Calculated properties

Within DFT (LDA), the (110) surface plane of orthorhombic FeNiB (space group Fmmm) (5.3 Å thick) is found to have a net magnetic moment μ of 0.75 μB per atom.
orthorhombic ScNbSi2 (space group Pmn2_1) was studied in DFT-PBE, where its formation energy from the elements equals -0.74 eV/atom.
The (10-10) surface plane of wurtzite BP (11.1 Å thick) was studied in RPBE (remark: doubtful: it includes the strain energy of another functional's geometry), where its surface energy γ equals 1.47 J/m^2.
Within DFT-r2SCAN, a B_i⁰ center in orthorhombic Co2Ni2Si7Ge (space group Fmm2) (24-atom supercell) is found to have a N(E) within ~0.4 eV of E_F of 0.192 states/eV per atom.